| Crystal | Space group | Case | Functional | Remark | Surface energy per unit area [J/m²] |
|---|---|---|---|---|---|
| CoNi$_3$Pd | #8 | (010) face, 3.8 Å film | PBEsol | - | 2.44 |
| Rb4Au2O | C2/m | (010) surface, 6.5 Å film | r²SCAN | - | 0.19 |
| BiHfZr | #107 | (110) face, 13.2 Å film | PBEsol | - | 1.33 |
| CoGe$_2$Nb | #129 | (100) face, 12.9 Å film | MACE-MPA-0 (machine-learned potential) | - | 1.84 |
| Zr2AgAl2 | P4/mbm | (100) surface, 13.2 Å film | HISS | doubtful: it includes the strain energy of another functional's geometry | 1.99 |
| Cu3In | I4/mmm | (100) surface, 5.7 Å film | r²SCAN | - | 1.30 |
| ordered Sr$_{1.5}$Ca$_{0.5}$Zn | #99 | (110) face, 8.1 Å film | HSE06 | doubtful: it includes the strain energy of another functional's geometry | 0.46 |
| AuPt$_4$ | #87 | (101) face, 10.0 Å film | PBEsol | - | 2.14 |